Computed values

Task: estimate the GGA-PBEsol result for cubic ScAuGe (F-43m).
Answer: conduction-band effective mass 0.62 m_0

Task: estimate the r²SCAN result for rock-salt sodium iodide (at 1 GPa).
Answer: conduction-band effective mass 0.28 m_0

Task: estimate the PBE+D2 result for zinc-blende boron monoarsenide (+1.2% biaxial strain in the (111) plane).
Answer: conduction-band effective mass 0.30 m_0

Q: What does RPBE+D3 give for MgZn2O3 (I-4m2) (+1.5% uniaxial strain along [001])?
A: The conduction-band effective mass is 0.23 m_0.

Task: estimate the GGA-PBEsol result for NaN3 (R-3m) (+2% uniaxial strain along [11-20]) (remark: doubtful: the cells may differ in a second way, such as a distortion that only some of them made, so their differences needn't come from the stated change).
Answer: conduction-band effective mass 1.05 m_0

Q: What does GGA-PBEsol give for trigonal Al3P2As (P3m1)?
A: The conduction-band effective mass is 0.32 m_0.

Task: estimate the PW91 result for alpha-beryllium monoxide (at 12 GPa).
Answer: conduction-band effective mass 0.64 m_0

Task: estimate the GGA-PBEsol result for tetragonal MgZn2Te3 (I-4m2).
Answer: conduction-band effective mass 0.11 m_0

Experimentally, unstrained SiC (zincblende, F-43m) has an electron mass of 0.31 m_e.
Q: What does GFN1-xTB (tight binding) give for 3C-SiC (F-43m) (+1.6% uniaxial strain along [110])?
A: The conduction-band effective mass is 0.44 m_0.

Q: What does PBE+D4 give for tetragonal MgZn2SSe2 (I-4m2)?
A: The conduction-band effective mass is 0.14 m_0.

Q: What does GGA-PBEsol give for NaBiSe2 (R-3m) (on the lattice of NaInSe2)?
A: The conduction-band effective mass is 0.16 m_0.

Q: What does vdW-DF-cx give for delafossite CuRhO2?
A: The conduction-band effective mass is 0.50 m_0.

Q: What does GGA-PBE give for antifluorite dipotassium telluride (-1% biaxial strain in the (001) plane)?
A: The conduction-band effective mass is 0.29 m_0.

Task: estimate the PBE+D3(BJ) result for cristobalite-like boron orthophosphate.
Answer: conduction-band effective mass 0.58 m_0

Q: What does optB88-vdW give for chalcopyrite lithium gallium ditelluride (I-42d)?
A: The conduction-band effective mass is 0.20 m_0.

Task: estimate the GLLB-SC result for K2NiF4-type dibarium stannate (+0.8% uniaxial strain along [001]).
Answer: conduction-band effective mass 0.45 m_0

When unstrained CdTe (zincblende, F-43m) is measured, the electron mass is 0.1 m_e.
Q: What does GGA-PBEsol give for cubic cadmium(II) telluride (+3.6% biaxial strain in the (001) plane, other dimensions held)?
A: The conduction-band effective mass is 0.04 m_0.

Q: What does PBEsol+D3(BJ) give for rhombohedral zinc silicon nitride (R3m) (+1.5% biaxial strain in the (0001) plane, other dimensions held)?
A: The conduction-band effective mass is 0.20 m_0.

Q: What does TPSS give for trigonal GaBNP (P3m1) (+2.4% biaxial strain in the (0001) plane)?
A: The conduction-band effective mass is 0.21 m_0.

Task: estimate the DFT-LDA result for antiperovskite Ca3NSb (+0.8% uniaxial strain along [001]) (remark: doubtful: the gap is so narrow that the bands may be inverted).
Answer: conduction-band effective mass 0.11 m_0

Task: estimate the DFT-LDA result for rhombohedral CaCP2 (R-3m).
Answer: conduction-band effective mass 0.17 m_0

Q: What does GGA-PBEsol give for rhombohedral B2PSb (R3m) (remark: doubtful: the gap is so narrow that the bands may be inverted)?
A: The conduction-band effective mass is 0.31 m_0.

Task: estimate the PBEsol+D3 result for InAl3P4 (P-4m2) (on the lattice of InGa3P4).
Answer: conduction-band effective mass 0.32 m_0

Task: estimate the AM05 result for calcite calcium carbonate (R-3c) (+3% uniaxial strain along [0001]) (remark: doubtful).
Answer: conduction-band effective mass 1.85 m_0